We ran r²SCAN on LaHf3N4 (P63/mmc) and found that its percentage of the positive CTE contribution offset by negative-Grüneisen modes at 300 K (r2SCAN) is 0.00 % and its orientationally averaged coefficient of linear thermal expansion α_L at 300 K from fully quasiharmonic r²SCAN calculations is 7.2 ppm/°C.

We ran r2SCAN+rVV10 on a (201) slab of tetragonal La4BiTe7 (P-42m) and found that its surface energy γ is 0.60 J m⁻².

When layered perovskite Sr2TiO4 is calculated with an optimally tuned hybrid (PBE-based), the short-range HFX fraction α_SR (tuned) is 23.2 % and the spread of the Wannier function used for tuning is 1.34 Å².

When CaMn2O4 (Pbcm) is calculated with r2SCAN+U, the modulus of rigidity is 79 GPa and the elastic modulus is 196 GPa.

We ran r2SCAN+rVV10 on triclinic Cu2InAlSe2S2 (P1) and found that its cell volume per atom is 21.1 Å^3/atom.

We ran r²SCAN on tetragonal ScNi2Si3 (I4/mmm) and found that its mass density is 4.87 g/cm³, its formation energy ΔE_cp relative to the most competing phases is 12 meV/atom, its crystal binding energy relative to isolated atoms is 5.23 eV atom⁻¹ and its N(E_F) is 0.37 per eV per atom.

We ran HSE06, of the electrons alone, at long wavelengths on rhombohedral Ba3La4O9 (R3) and found that its birefringence is 0.011 and its optical refractive index is 1.930.

When orthorhombic Ba2MnS3 (Pnma) is calculated with HSE06, the calculated bandgap is 2.78 eV.